Simulation summary

Compound; Symmetry; Theory; N(E) within ~0.4 eV of EF [states/eV per atom]
Cu8 In1 Mg3; Cm, no. 8; PBEsol; 0.393